First-principles data

trigonal Ba6NiAu [P-31c], shear strain of +2.25% between the [1-100] and [0001] directions; HSE06; density of electronic states g(E) within roughly 0.4 eV on either side of the Fermi level 0.763 states/eV per atom; strain energy 0.593 meV atom⁻¹; shear stress τ 0.164 GPa
trigonal W2CrTe4Se2 [P3m1], in the ferromagnetic phase; LDA; density of electronic states g(E) within roughly 0.4 eV on either side of the Fermi level 0.390 states/eV per atom; spin polarisation of the electronic states near the Fermi level 20.45 %; max. atomic spin moment m_s 2.136 μ_B
rhombohedral V2Co3NiSi6 [R3m]; vdW-DF-C09; density of electronic states g(E) within roughly 0.4 eV on either side of the Fermi level 0.428 states/eV per atom
tetragonal Mo2Co5NiAl4 [I4/mmm]; rev-vdW-DF2; density of electronic states g(E) within roughly 0.4 eV on either side of the Fermi level 0.662 states/eV per atom
cubic GeS2 [Pa-3]; r²SCAN+D3(BJ); density of electronic states g(E) within roughly 0.4 eV on either side of the Fermi level 0.313 states/eV per atom; ΔE relative to P3121 340.1 meV atom⁻¹
C26H12Br4FeO2S12 [C2/c], +2% biaxial strain in the (001) plane; r²SCAN; density of electronic states g(E) within roughly 0.4 eV on either side of the Fermi level 0.076 states/eV per atom; spin polarisation of the electronic states near the Fermi level -23.78 %; max. atomic spin moment m_s 3.847 μ_B
tetragonal Ag3Cu2F7 [I4/mmm], under 16 GPa; WC; density of electronic states g(E) within roughly 0.4 eV on either side of the Fermi level 0.279 states/eV per atom
Hf3ZrC2S2 [P3m1]; vdW-DF-cx; density of electronic states g(E) within roughly 0.4 eV on either side of the Fermi level 0.207 states/eV per atom
monoclinic MnFe5CoGe [P2/m]; GGA-PBEsol (remark: doubtful: the average over energy may be far from the value at the Fermi level itself, and can even change the other way); density of electronic states g(E) within roughly 0.4 eV on either side of the Fermi level 1.022 states/eV per atom
Ca3Ag2Sn2P4 [P-3m1]; LDA; density of electronic states g(E) within roughly 0.4 eV on either side of the Fermi level 0.141 states/eV per atom
trigonal In3Al3P5Sb [P3m1], (10-10) in-plane biaxial strain of +3%; r²SCAN+D3(BJ); density of electronic states g(E) within roughly 0.4 eV on either side of the Fermi level 0.083 states/eV per atom
hexagonal Ca3Ta2O3Te4 [P63]; GGA-PBEsol (remark: doubtful: the average over energy may be far from the value at the Fermi level itself, and can even change the other way); density of electronic states g(E) within roughly 0.4 eV on either side of the Fermi level 0.320 states/eV per atom
trigonal AgPtB [P-3m1], uniaxial strain ∥ [11-20]: -2%; r²SCAN+D3(BJ)-ATM+SOC (remark: doubtful: the cells may differ in a second way, such as a distortion that only some of them made, so their differences needn't come from the stated change); density of electronic states g(E) within roughly 0.4 eV on either side of the Fermi level 0.327 states/eV per atom
MnPd2Al4 [R-3m], no spin; HISS; density of electronic states g(E) within roughly 0.4 eV on either side of the Fermi level 0.330 states/eV per atom
4Hc-TaSe2, biaxially strained by +1% in the (0001) plane, cell otherwise fixed; HSE06+D3(BJ); density of electronic states g(E) within roughly 0.4 eV on either side of the Fermi level 0.520 states/eV per atom
LaCu2AsP [Fmm2]; AM05; density of electronic states g(E) within roughly 0.4 eV on either side of the Fermi level 0.371 states/eV per atom
orthorhombic Hf2Nb3MoN6 [Amm2], (001) in-plane biaxial strain of -3%; vdW-DF; density of electronic states g(E) within roughly 0.4 eV on either side of the Fermi level 0.362 states/eV per atom
tetragonal Ba2CoOsO6 [P4/mmm], P4/mmm-type order, 33% pairs of dissimilar atoms; LDA; density of electronic states g(E) within roughly 0.4 eV on either side of the Fermi level 0.639 states/eV per atom; spin polarisation of the electronic states near the Fermi level -38.40 %; max. atomic spin moment m_s 2.153 μ_B
triclinic V9S8 [P1]; v2-sregTM; density of electronic states g(E) within roughly 0.4 eV on either side of the Fermi level 0.603 states/eV per atom
tetragonal MnFe4Co15 [P4/mmm]; r²SCAN; density of electronic states g(E) within roughly 0.4 eV on either side of the Fermi level 0.732 states/eV per atom; spin polarisation of the electronic states near the Fermi level -63.63 %; max. atomic spin moment m_s 3.463 μ_B
CrNi3Te4 [R3m], spins 120° spiral; AM05; density of electronic states g(E) within roughly 0.4 eV on either side of the Fermi level 0.832 states/eV per atom; max. atomic spin moment m_s 0.332 μ_B
Mn4Co8SnPb3 [Pm-3m], +1.6% uniaxial strain along [001]; SCAN+rVV10; density of electronic states g(E) within roughly 0.4 eV on either side of the Fermi level 0.620 states/eV per atom; spin polarisation of the electronic states near the Fermi level -15.85 %; max. atomic spin moment m_s 3.623 μ_B
trigonal In2B4PSb5 [P3m1], (0001) in-plane biaxial strain of +1.5%; HSE06; density of electronic states g(E) within roughly 0.4 eV on either side of the Fermi level 0.267 states/eV per atom
monoclinic CsCr5Te8 [C2/m], under 0.5 GPa; r²SCAN; density of electronic states g(E) within roughly 0.4 eV on either side of the Fermi level 0.230 states/eV per atom; spin polarisation of the electronic states near the Fermi level 78.37 %; max. atomic spin moment m_s 3.381 μ_B